First-principles data

| formula | symmetry | functional | electronic density of states near the Fermi level (within about 0.2 eV) [states/eV per atom] |
|---|---|---|---|
| BaAg2NbS4 | I222 | HSE | 0.374 |